Calculated properties

## TiNi$_8$ [No. 139]
PBEsol+DMFT results
largest lasting magnetic moment of any d shell in the paramagnetic regime: 0.190 μ_B
maximum short-time (τ = 0) d-shell moment: 1.610 μ_B
quasiparticle mass enhancement 1/Z: 1.838

## Co$_6$SiGe$_2$ [No. 189], Al replacing Ge, sublattice concentration 1/6
PBEsol+DMFT results
largest lasting magnetic moment of any d shell in the paramagnetic regime: 0.539 μ_B
maximum short-time (τ = 0) d-shell moment: 1.475 μ_B

## TiN [Pm-3m]
PBEsol+DMFT results
largest lasting magnetic moment of any d shell in the paramagnetic regime: 0.131 μ_B
maximum short-time (τ = 0) d-shell moment: 1.437 μ_B
quasiparticle mass enhancement 1/Z: 1.139

## TaW$_3$Mo$_2$N$_6$ [No. 156], Cr replacing Mo (site 1 of 2), 25% Cr-doped
PBEsol+DMFT results
largest lasting magnetic moment of any d shell in the paramagnetic regime: 1.890 μ_B
maximum short-time (τ = 0) d-shell moment: 2.468 μ_B

## V$_3$Ag$_2$SbS$_6$ [No. 157]
PBEsol+DMFT results
largest lasting magnetic moment of any d shell in the paramagnetic regime: 0.257 μ_B
maximum short-time (τ = 0) d-shell moment: 1.820 μ_B

## ZrNbSb [Pnma], (100) surface, 11.0 Å film
PBEsol+DMFT results
largest lasting magnetic moment of any d shell in the paramagnetic regime: 0.491 μ_B
maximum short-time (τ = 0) d-shell moment: 1.913 μ_B
quasiparticle mass enhancement 1/Z: 1.135

## GdIrIn [No. 157], Mn replacing Ir (next to 6 Gd and 3 In), sublattice concentration 1/9
PBEsol+DMFT results
largest lasting magnetic moment of any d shell in the paramagnetic regime: 3.445 μ_B
maximum short-time (τ = 0) d-shell moment: 3.594 μ_B

## MgMnP(100) [No. 129], t$_{film}$ = 5.6 Å
PBEsol+DMFT results
largest lasting magnetic moment of any d shell in the paramagnetic regime: 3.446 μ_B
maximum short-time (τ = 0) d-shell moment: 3.595 μ_B

## L12 VPt$_3$
PBEsol+DMFT results
largest lasting magnetic moment of any d shell in the paramagnetic regime: 1.355 μ_B
maximum short-time (τ = 0) d-shell moment: 2.218 μ_B

## Ti2Ge [I4/mcm]
PBEsol+DMFT results
largest lasting magnetic moment of any d shell in the paramagnetic regime: 0.111 μ_B
maximum short-time (τ = 0) d-shell moment: 1.650 μ_B
quasiparticle mass enhancement 1/Z: 1.184

## Zn$_2$PN$_3$ [No. 36], Ni replacing P, 25% Ni-doped
PBEsol+DMFT results
largest lasting magnetic moment of any d shell in the paramagnetic regime: 0.548 μ_B
maximum short-time (τ = 0) d-shell moment: 1.282 μ_B

## Ni$_2$AuCu(100) [No. 119], t$_{film}$ = 5.5 Å
PBEsol+DMFT results
largest lasting magnetic moment of any d shell in the paramagnetic regime: 0.779 μ_B
maximum short-time (τ = 0) d-shell moment: 1.032 μ_B
quasiparticle mass enhancement 1/Z: 6.413